Simulation summary

Q: What does PBE0@PBE give for InGaS2 in R3m?
A: The calculated E<sub>g</sub> (direct) is 2.259 eV.

Task: estimate the SevenNet-0 (machine-learned potential) result for BaFe<sub>2</sub>PAs in I4mm.
Answer: E<sub>f</sub> -0.75 eV atom⁻¹